DFT results

Ca4Zr3TaN8 (R-3m), P substituting for N (next to 3 Ca and 3 Zr), 1 in 16 by DFT-r2SCAN => substitution energy E_sub 3.00 eV
Ga₇AlN₆P₂ (Cm), S on the P site (next to 1 Al and 3 Ga), sublattice concentration 1/4 by PBEsol+D3(BJ) (remark: doubtful: it includes the strain energy of another functional's geometry) => substitution energy E_sub -0.48 eV
Y₂Sc₃AlN₆ (C2), Zr on the Sc site (site 2 of 3), sublattice concentration 1/12 by DFT (LDA) (remark: doubtful: it includes the strain energy of another functional's geometry) => substitution energy E_sub -0.33 eV
NiCu₆Al (P4/mmm), Au on the Cu site (next to 2 Al, 8 Cu and 2 Ni), sublattice concentration 1/24 by DFT-r2SCAN => substitution energy E_sub 0.04 eV
layered LiNbO₂, Sc on the Nb site, sublattice concentration 1/8 by mBEEF (remark: doubtful: it includes the strain energy of another functional's geometry) => substitution energy E_sub -0.30 eV
Sc₂Pd₅Al (Pbam), Co on the Pd site (next to 2 Al, 7 Pd and 4 Sc), sublattice concentration 1/20 by DFT-HSE06 (remark: doubtful: it includes the strain energy of another functional's geometry) => substitution energy E_sub 1.83 eV
hexagonal Sb₂Te (P-3m1), Mn on the Sb site (site 3 of 3), sublattice concentration 1/24 by MACE-MPA-0 (machine-learned potential) (remark: doubtful: it includes the strain energy of another functional's geometry) => substitution energy E_sub 1.18 eV
Ba₂LaHfO₆ (C2/m), Nb on the Hf site, sublattice concentration 1/4 by PET-OMat-S (machine-learned potential) => substitution energy E_sub 0.11 eV
Pt₃S₂Se₄, Te on the Se site (site 1 of 2) in a sheet, sublattice concentration 1/12 by DFT-r2SCAN => substitution energy E_sub 0.17 eV
La2AlSi (Pmc21), Ge substituting for Si, 1 in 8 by MACE-MPA-0 (machine-learned potential) => substitution energy E_sub -0.29 eV
TiMnO4 (P21/c), N substituting for O (next to 1 Mn and 2 Ti), 1 in 24 by r²SCAN+rVV10 => substitution energy E_sub 4.43 eV
L12 FePd₃ (Pm-3m), Ir on the Fe site, sublattice concentration 1/8 by DFT-PBEsol => substitution energy E_sub 1.02 eV
MoAl₅ (R-3c), Pt on the Mo site, sublattice concentration 1/8 by r²SCAN+D3(BJ)-ATM+SOC => substitution energy E_sub 0.39 eV
Y₁₀Ga₃Bi₃ (P-62m), Sc on the Y site (next to 3 Bi, 2 Ga and 10 Y), sublattice concentration 1/20 by DFT-HSE06 => substitution energy E_sub 0.36 eV
SrMgCu₂Si₂ (P-3m1), Ag on the Mg site, sublattice concentration 1/4 by DFT (LDA) => substitution energy E_sub 0.75 eV
BaSi2 (P4332), Ca substituting for Ba, 1 in 16 by DFT-r2SCAN => substitution energy E_sub 0.31 eV